compound; symmetry; method; calculated band gap with spin-orbit coupling [eV]
Ta4WMo3; Pmmm; r²SCAN; 0.00
Co2Pd2Pt3; C2/m; r²SCAN; 0.00
VCrPt2; P4/mmm; r²SCAN; 0.00
Au2AgSb; Pmc2_1; HSE; 0.00
PdSnTe; Pca2_1; HSE; 0.00
K2Po5; C2/m; HSE; 0.00
MgPt2Al5; Immm; r²SCAN; 0.00
ScHf3Rh12; P4/mmm; r²SCAN; 0.00
Na8Sn4O11; P1; r²SCAN; 1.67
ScAg2Sb; P4/mmm; r²SCAN; 0.00
VPd2Pt9; P4/mmm; r²SCAN; 0.00
MgIrAs; P-62m; r²SCAN; 0.00
BaAuIn4; Cmcm; r²SCAN; 0.00
Hg3Ga2I2; P2/m; HSE; 0.00
CrFeIr6; P4/mmm; r²SCAN; 0.00
PtBeSi; Pnma; HSE; 0.00